Simulation summary

HfCl$_4$ on unpassivated, bare Re(0001), intact molecule, surface coverage 0.95 nm^-2 by rev-vdW-DF2 => closest bonding distance of adsorbate Hf to surface Re 2.71 Å